DFT results

tetragonal Ba2Sr2Zn in P4/mmm
functional: DFT-PBEsol
C33: 29.61 GPa
C44: 6.93 GPa
ħω_p (directional average): 2.225 eV
basal-plane Drude plasma energy ħω_p: 2.198 eV
Drude plasma energy ħω_p along the c axis: 2.279 eV
orientation-averaged ρλ product: 29.42 10⁻¹⁶ Ω m²

ScRh3B2 in P6/mmm
functional: hybrid DFT (HSE06)
C33: 363.6 GPa
C44: 128.0 GPa
isotropic Poisson ratio (VRH): 0.289
longitudinal wave velocity of the polycrystalline aggregate: 6.911 km/s
polycrystalline transverse sound velocity: 3.765 km/s
Debye temperature from elastic wave velocities: 540.4 K